GaIn₂PAs₂ (Imm2), (100) surface, 8.4 Å thick layer / MACE-MPA-0 (machine-learned potential) / surface energy γ 0.48 J/m2
CuCo (R-3m), (11-20) surface, 7.5 Å thick layer / PBE+rVV10L / DOS within ~0.2 eV of EF 1.069 states/eV per atom / spin polarization around the Fermi energy -65.01 % / maximum spin magnetic moment on a single atom 1.841 μ_B
WSeTe (R3m), two-dimensional crystal, thickness of 2 layers / B3LYP / calculated bandgap 1.73 eV
FeCoPtNi (R3m) / r²SCAN / DOS within ~0.4 eV of EF 0.958 states/eV per atom / spin polarization around the Fermi energy -70.25 % / maximum spin magnetic moment on a single atom 3.042 μ_B
SnSiO₄ (P-42₁m), (100) surface, 6.8 Å thick layer / PBE / surface energy γ 0.78 J/m2
rock-salt hafnium nitride (Fm-3m), (110) surface, 9.5 Å thick layer / PBE (remark: doubtful: it includes the strain energy of another functional's geometry) / surface energy γ 2.62 J/m2
Al₅GaP₃As₃ (P1), antimony substituting for arsenic (site 2 of 3), on 1 of 6 sublattice sites / PBE / substitution energy E_sub 0.86 eV
Al₂Ga₂PAs₃ (P1), neutral arsenic on the phosphorus site, 32-atom simulation cell / HSE06@PBE / calculated largest spacing between adjacent energy levels near the Fermi level 1.882 eV / calculated gap between the highest occupied and lowest unoccupied levels 1.882 eV